First-principles data

When a (101̄0)-oriented surface of HfRe₂ (P6₃/mmc) is calculated with r²SCAN, the electron work function is 4.07 eV.
When a (001)-oriented surface of DyMnOs (Imma) is calculated with r²SCAN, the electron work function is 3.51 eV.
When a (111)-oriented surface of orthorhombic platinum silicide (Pnma) is calculated with DFT-LDA, the electron work function is 5.29 eV. When PtSi (Pnma) is measured, the work function is 4.97 eV.
When the (010) surface of LuPdGa2 (Cmcm) is calculated with r²SCAN, the electron work function is 4.46 eV.
When the (10-11) surface of Hf2AlN MAX phase (P63/mmc) is calculated with GGA-PBEsol, the electron work function is 4.02 eV.
We ran r²SCAN on the (100) surface of Ba2GaSnN (P21/m) and found that its electron work function is 1.77 eV.
We ran r²SCAN on a (001)-oriented surface of CdFeO₃ (Pnma) and found that its electron work function is 5.96 eV.
We ran r²SCAN+rVV10 on the (010) surface of NbV3C2 (Imma) and found that its electron work function is 3.59 eV.
We ran r²SCAN on a (101̄2)-oriented surface of Ho₅Si₃C (P6₃/mcm) and found that its electron work function is 3.38 eV.
When a (151)-oriented surface of Cu₅Ge₂ (Cmcm) is calculated with r²SCAN, the electron work function is 4.76 eV.
We ran r²SCAN on a (112)-oriented surface of Sc₂Ni₃P₄ (P4̄m2) (spin-restricted) and found that its electron work function is 4.34 eV.
When a (112)-oriented surface of ThOs₂SiC (Cmcm) is calculated with r²SCAN+rVV10, the electron work function is 4.03 eV.
We ran r²SCAN on a (100)-oriented surface of Zr₂Ta₃Ge₄ (Pnma) and found that its electron work function is 3.70 eV.
When a (041)-oriented surface of Cu₆Al₅ (Cmmm) is calculated with r²SCAN, the electron work function is 4.30 eV.
When a (100)-oriented surface of CaY₅Ag₆ (Cmmm) is calculated with r²SCAN, the electron work function is 3.24 eV.
When a (001)-oriented surface of TaNb₂B₄ (Immm) is calculated with GGA-PBEsol, the electron work function is 4.07 eV.